compound & space group & functional & density of states N(E) averaged over approximately E$_{F}$ ± 0.4 eV [states/eV per atom] \\
\hline
tetragonal RhCu$_{4}$ & I4/m & PBEsol & 0.660 \\